We ran PBEsol on Mg3Zn5O8 (space group P3m1) and found that its electron effective mass is 0.23 m0.